a free-standing (100) film of 6 cation layers cut from antipolar orthorhombic (Pbca) ZrO2, indexed on a 10.1 × 5.3 × 5.1 Å cell, with 2 × (O replaced by 2 F) on each face per 27 Å² cell / r2SCAN+rVV10 (remark: not checked against measurements) / surface stress along the 5.08 Å cell edge (tensile positive) 1.22 N/m / surface stress τ transverse to the 5.08 Å unit-cell edge (τ > 0 tensile) 2.06 N/m / magnitude of the surface shear stress along the 5.08 Å cell edge 0.00 N/m